crystal & space group & method & single-layer thickness (outermost atoms, center to center) [Å] & relaxation strain of the exfoliated layer [%] & interlayer distance in the bulk crystal [Å] & closest atomic contact between neighboring layers [Å] \\
\hline
CaNi & R-3m, rhombohedral & r2SCAN+rVV10 & 3.59 & 1.7 & 7.32 & 4.20 \\